Computed values

## Ga5AlP3As3 [Pm], +2.4% (010) biaxial strain
GFN1-xTB (tight binding) results
E_strained − E_unstrained: 10.22 meV per atom
average in-plane stress (tensile positive): 2.915 GPa

## VAlO3 [R32], +1% (0001) biaxial strain
MACE-MPA-0 (machine-learned potential) results
E_strained − E_unstrained: 2.334 meV per atom
average in-plane stress (tensile positive): 3.854 GPa

## In2GaAlO6 [P-6m2], +1% biaxial strain in the (0001) plane
DFT (PBEsol) results
E_strained − E_unstrained: 2.104 meV per atom
average in-plane stress (tensile positive): 3.016 GPa

## Ti5AlI2 [I4/mmm], -3% [001] uniaxial strain
DFT-LDA results
E_strained − E_unstrained: 3.208 meV per atom
σ_uniaxial (tensile > 0): -1.707 GPa

## zinc-blende GaN [F-43m], +2.4% biaxial strain in the (001) plane
DFT (PBEsol) results
E_strained − E_unstrained: 9.848 meV per atom
average in-plane stress (tensile positive): 5.714 GPa

## HfGeTe4 [Cmc21], +1.5% biaxial strain parallel to (010), zero out-of-plane strain
rev-vdW-DF2 results
E_strained − E_unstrained: 3.787 meV per atom
average in-plane stress (tensile positive): 1.296 GPa

## Pb3MgSnS5 [I4mm], +2% (100) biaxial strain
DFT (PBEsol) results
E_strained − E_unstrained: 5.298 meV per atom
average in-plane stress (tensile positive): 1.718 GPa

## Ga2Al2PAs3 [P-4m2], -1% (001) biaxial strain
GFN1-xTB (tight binding) results
E_strained − E_unstrained: 1.282 meV per atom
average in-plane stress (tensile positive): -0.926 GPa

## CoAg [P-6m2], -3.6% [1-100] uniaxial strain
EAM (force field) results
E_strained − E_unstrained: 8.247 meV per atom
σ_uniaxial (tensile > 0): -4.984 GPa

## Ge3Sc2Se3Te3 [C2/m], +0.8% [001] uniaxial strain
PET-OMat-S (machine-learned potential) results
E_strained − E_unstrained: 0.318 meV per atom
σ_uniaxial (tensile > 0): 0.492 GPa

## Sc2TaNbO8 [P2], uniaxial ε_[001] = -2.25%, ε_⊥ = 0
SevenNet-0 (machine-learned potential) results
E_strained − E_unstrained: 5.383 meV per atom
σ_uniaxial (tensile > 0): -6.385 GPa

## CoNi2Cu3Sn2 [Pm], -3% uniaxial strain along [100]
MACE-MPA-0 (machine-learned potential) results
E_strained − E_unstrained: 5.746 meV per atom
σ_uniaxial (tensile > 0): -4.597 GPa